First-principles data

compound; system; theory; remark; C_Q(¹⁷O) [MHz]; EFG asymmetry parameter η
amorphous InGaZnO4 (cooled at 270 K/ps); "O atom (bonded to 3 In and 1 Zn; 3.87 Å from the defect) at interstitial H (charge -1; as a hydroxyl; nearest metals Zn at 2.2 Å, Zn at 2.3 Å, In at 2.5 Å, In at 2.6 Å and In at 2.7 Å)"; r2SCAN meta-GGA; "such values missed their lab check; a learned potential made the glass; metals trap two of the electrons, and in HSE06 such forms are almost never as stable as charge +1; includes a lasting rearrangement of the glass"; 1.96; 0.72
amorphous In-Ga oxide (In:Ga = 2:1); "O atom (bonded to 3 In; 2.71 Å from the defect) at interstitial H (charge -1; as H on metal; nearest metals In at 1.9 Å, In at 2.0 Å, In at 2.4 Å, Ga at 2.7 Å and Ga at 3.2 Å)"; r2SCAN meta-GGA; "such values missed their lab check; a learned potential made the glass; usually not the lowest form at this charge"; 2.20; 0.59